HfMoC [P3m1]; WC (remark: doubtful: it includes the strain energy of another functional's geometry); formation enthalpy -0.47 eV atom⁻¹
Ba2ScNbO6 [P4/mmm], +3% strain applied along the [110] axis; DFT-PBEsol (remark: doubtful: two programs disagree under PBEsol); directional harmonic mean hole mass ⟨1/mh*⟩⁻¹ 0.783 m₀
Pb3Ge2Sn [P3m1]; PET-MAD-S 1.6 (machine-learned potential) (remark: without LO-TO splitting); top zone-centre optical mode 203 cm⁻¹
HfZrTi2O8 [Cm]; DFT-PBEsol (remark: doubtful: this method may have relaxed the cell to another structure than the given one); directional harmonic mean hole mass ⟨1/mh*⟩⁻¹ 2.852 m₀